Calculated properties

DFT (PBEsol) run on YScP₂O₈ (I4̄m2) finished: volume = 11.2 Å³/atom
rSCAN run on K2Te (Fm-3m) finished: formation energy = -1.19 eV/atom